{"formula": "clean m-ZrO2(-111)", "case": "surface Zr atom (bonded to 6 O, and to Si of the adsorbate; 0.9 Å below the adsorbate-free surface's top heavy atom) beside reacted Si2H6 (split into SiH3 (on O) and SiH3 (on Zr)), adsorption density 0.75 nm⁻²", "xc": "HSE06 ΔSCF on r²SCAN+rVV10 geometries", "remark": "its lab check passed, but had no case like this; its calibration, in a metal, may not carry over; other products may be lower; less sure for a transition metal in a compound", "Zr 3d5/2 binding energy (referenced to the vacuum level of the adsorbate-free surface, calibrated to one measured line) [eV]": 186.30}
{"formula": "(101)-oriented α-cristobalite SiO2 with a single-silanol surface concentration of 4.9 × 10¹⁴ cm⁻²", "case": "Zr atom (in C11H24N3Zr; bonded to 3 N and 5 C, and to O of the surface) of reacted ZrCp(NMe2)3 (turned into C11H24N3Zr (with H from the slab, on O)), adsorption density 0.61 nm⁻²", "xc": "HSE06 ΔSCF on r²SCAN+rVV10 geometries", "remark": "its lab check passed, but had no case like this; its calibration, in a metal, may not carry over; other products may be lower; less sure for a transition metal in a compound", "Zr 3d5/2 binding energy (referenced to the vacuum level of the adsorbate-free surface, calibrated to one measured line) [eV]": 186.41}
{"formula": "bare α-Al2O3(0001)", "case": "Zr atom (bonded to 4 N, and to 3 O of the surface) of intact adsorbed Zr(NMe2)4, coverage 0.73 per nm²", "xc": "PBEsol ΔSCF on r²SCAN+rVV10 geometries", "remark": "its lab check passed, but had no case like this; its calibration, in a metal, may not carry over; less sure for a transition metal in a compound", "Zr 3d5/2 binding energy (referenced to the vacuum level of the adsorbate-free surface, calibrated to one measured line) [eV]": 186.62}